DFT results

1. BaSrRh2O6 (P3m1, no. 156), (0001) plane strained biaxially by +3.6%: r2SCAN theoretical band gap 0.0 eV
2. Rb4CuAu3O8 (Cm, no. 8), at 2 GPa: OFR2 theoretical band gap 0.8 eV
3. Kr (P63/mmc, no. 194): HSE06+D3 theoretical band gap 8.6 eV [lab value: Kr (solid, Fm-3m): band gap = 11.6 eV (single crystal)]
4. Zr3Co3Zn2Hg (Amm2, no. 38): HSE06 theoretical band gap 0.0 eV
5. ZnAl2O4 spinel, +1% uniaxial deformation along [110], cell otherwise fixed: DD-r2SCANH theoretical band gap 7.4 eV
6. Zr3Ta5N6 (C2/m), on the lattice of Ta5Nb3N6: r2SCAN+SOC theoretical band gap 0.0 eV
7. NbRu4Ge3 (I4/mmm): GAM theoretical band gap 0.0 eV
8. CSe2 (Pbcn, no. 60): M06-2X (remark: doubtful: differences from other cells or methods may come from unequal k-meshes, smearings or other settings) theoretical band gap 5.1 eV
9. Be2Ge2PSbAs2 (P1, no. 1), P1-type order, 58% pairs of dissimilar atoms: HSE06 theoretical band gap 0.4 eV
10. SO2 (Aea2, no. 41): DD-PBE0 theoretical band gap 6.3 eV
11. HfZrInAl (P4mm, no. 99): PBEsol theoretical band gap 0.0 eV
12. Heusler MnCo2Sn: HSE06 theoretical band gap 0.0 eV
13. Ta2SnS6 (P-1, no. 2): rVV10 theoretical band gap 0.0 eV
14. Cs6TaNbS8 (P-43m): HSE06 theoretical band gap 3.5 eV
15. ScSbSe3, two-dimensional crystal, in-plane ε_xx = ε_yy = +1.6%: LDA theoretical band gap 1.0 eV
16. C5H12Cl2N2Pd (P212121, no. 19), at 3 GPa: B3LYP theoretical band gap 4.0 eV